Calculated properties

compound & case & functional & remark & log10 of the kinetic constant in s⁻¹ for the adsorbed molecule passing over the barrier at 25 °C & log10 of the kinetic constant in s⁻¹ for the adsorbed molecule passing over the barrier at 250 °C & log10 of the kinetic constant in s⁻¹ for the adsorbed molecule passing over the barrier at 600 °C \\
\hline
OH-terminated α-cristobalite SiO2(101) (4.9 single silanols/nm²) & etch step (*O)3SiF + HF(g) + HF(g) → (*O)2SiF2 + *OH + HF(g) (HF breaking the Si-O back bond, with a second HF as the proton's relay), 1.63 nm² cell & transition-state theory on RPBE//r2SCAN+rVV10 & r2SCAN+rVV10 missed its lab check on barriers & -13.0 & -2.3 & 3.3 \\